Calculated properties

| Crystal | Space group | System | Functional | Result |
|---|---|---|---|---|
| AgNbO3 | Pbcm | - | DFT-HSE06 | ΔH_f -1.94 eV atom⁻¹ |
| Sr4Sb2Te | I-42d | - | r2SCAN+rVV10 | magnetic moment 0.00 μB per atom |
| Mo2MnB2 | P4/mbm | - | DFT-r2SCAN | maximum local moment m_max 2.75 Bohr magnetons; volume magnetization μ_0M 0.00 T; spin polarization ratio at the Fermi energy (absolute value) 0.00 %; magnetic energy difference ΔE = E_other − E_FM (lowest-energy other order) -20 meV per magnetic atom |
| Co4Cr2O9 | P-3c1 | temperature: 300 | DFT-HSE06 | four-phonon scattering fraction for heat-carrying phonons at 300 K (BTE, HSE06) 1.1 %; Λ_50 at 300 K (phonon BTE, HSE06) 144.2 nm |
| CHf3N | R3m | - | DFT-PBEsol | B_0 193 GPa |
| Hf3NO | Fddd | (012) slab | DFT-PBEsol | E_surf 1.83 J/m² |
| HfMoO4 | C2/m | temperature: 300 | Boltzmann equation in r2SCAN+U | mean relative phonon linewidth at 300 K (BTE, r2SCAN+U) 1.33 %; coherence fraction κ_C/κ_L at 300 K (r2SCAN+U, BTE) 1.09 % |
| Th3P4-type As4Th3 | - | temperature: 600, bands: hse06, carriers: electrons, doping: 19 | phonons at Γ and the response to a field (r2SCAN) | AMSET input static dielectric constant ε_0 34.0; effective polar phonon frequency in energy units 24 meV |
| ordered Hg0.5Zn0.5SiAs1.5P0.5 | Pc | - | r2SCANh | computed band-gap energy 1.51 eV |
| Al3LiSi6 | Pmma | - | DFT-r2SCAN | theoretical density 2.30 g/cc; energy above the convex hull of competing phases 98 meV/atom; cohesive energy 4.01 eV atom⁻¹; N(E_F) 0.19 per eV per atom |
| ordered Au3Sn3.5Si1.5P6 | R3 | - | DFT-HSE06 | computed band-gap energy 0.59 eV |
| Bi6O12W | R-3 | temperature: 300 | Boltzmann equation in r2SCAN+rVV10 | BTE-calculated mean phonon thermal conductivity κ_ph at 300 K using the r²SCAN functional 1.96 W/m-K; smallest principal value of the lattice thermal conductivity tensor at 300 K from the Boltzmann transport equation with r²SCAN 1.69 W/m-K; lattice thermal conductivity anisotropy ratio κ_max/κ_min at 300 K (BTE, r2SCAN) 1.47; r2SCAN Boltzmann-equation mean phonon linewidth relative to frequency at 300 K 4.97 %; off-diagonal fraction κ_OD/κ_L at 300 K (BTE, r2SCAN) 25.63 % |